Task: estimate the r²SCAN result for Sc2Nb2C3 [R-3m].
Answer: bulk modulus 158 GPa

Task: estimate the r²SCAN result for the (31-1) monoclinic Ti2PtMg2O8 surface [No. 12].
Answer: surface energy γ 1.14 J/m2

Q: What does r²SCAN give for the (110) orthorhombic AlGeTaO6 surface [No. 60]?
A: The surface energy γ is 1.44 J/m2.

Task: estimate the r²SCAN result for orthorhombic Ti3Y2O9 [No. 62].
Answer: shear elastic modulus 101 GPa and Young's modulus E 256 GPa